DFT results

According to hybrid DFT (HSE06), a Nb(Ta) center (8-fold site) in Ta3Ru4Al (space group R-3m) (1 in 12) has a near-Fermi-level density of states (DOS, window half-width ≈ 0.4 eV) of 0.540 states/eV per atom. According to optPBE-vdW, Hg substituting for Tl in LaPdTl (space group P31m) (1 in 9) has a near-Fermi-level density of states (DOS, window half-width ≈ 0.4 eV) of 0.671 states/eV per atom. At the DFT (r2SCAN) level, Cu substituting for Al in FeAl (space group Pm-3m) (1 in 16) (remark: doubtful) shows a near-Fermi-level density of states (DOS, window half-width ≈ 0.4 eV) of 0.662 states/eV per atom, a spin polarisation near the Fermi level of -41.44 %, a net μ_spin per cell of 12.25 μ_B and a largest single-site spin moment (m_max) of 2.312 μ_B. According to mBEEF, a neutral V(Am) center in fluorite americium dioxide (24-atom cell) (remark: doubtful) has a near-Fermi-level density of states (DOS, window half-width ≈ 0.4 eV) of 0.672 states/eV per atom and a spin polarisation near the Fermi level of 100 %. At the HSE03 level, Cs2KCdF6 (space group C2/m) shows a near-Fermi-level density of states (DOS, window half-width ≈ 0.4 eV) of 0.531 states/eV per atom. At the r2SCAN+SOC level, a Br(Cl) center in Fr2TaCl6 (space group Fm-3m) (1 in 24) shows a near-Fermi-level density of states (DOS, window half-width ≈ 0.4 eV) of 0.691 states/eV per atom. According to SG4, a neutral V(O) center (site 2 of 2) in Ti6C2NO3 (space group C2/m) (36-atom cell) has a near-Fermi-level density of states (DOS, window half-width ≈ 0.4 eV) of 0.436 states/eV per atom. According to HISS, Nb14WZn (space group P4/mmm) has a near-Fermi-level density of states (DOS, window half-width ≈ 0.4 eV) of 0.835 states/eV per atom.